Simulation summary

Crystal; Theory; Remark; Activation barrier from the separately adsorbed reactants [eV]
elementary step CH2C(C)CH2* + O* → CH2C(C)CH* + OH* on Ru(10-15); optB88-vdW//rev-vdW-DF2; the same calculation in rev-vdW-DF2 missed its lab check; 2.02
elementary step CH3OH* + F* → CH3O* + HF* on Mo(321); r2SCAN+rVV10//rev-vdW-DF2; the same calculation in rev-vdW-DF2 missed its lab check; 0.82
the reaction Pt(CH3)* + H* → Pt* + CH4* on Pt(111); rev-vdW-DF2; "this method missed its lab check; the saddle is only one stage's, and another may be higher; DFT didn't follow the whole path"; 0.47
reaction Ir(CH2CHCHCH2)(Cp)* + O* → Ir(CH2CHCHCH2)* + cyclo[CH(O)CHCHCHCH]* on Ir(111); optB88-vdW//rev-vdW-DF2; "the same calculation in rev-vdW-DF2 missed its lab check; the path may rise further; only an estimate, as no saddle converged"; 1.01
the reaction CHCHCHCHCH* + O* → CHCHCHCHC* + OH* on Rh(111); r2SCAN+rVV10//rev-vdW-DF2; "the same calculation in rev-vdW-DF2 missed its lab check; the slab's lower magnetic state isn't used"; 1.36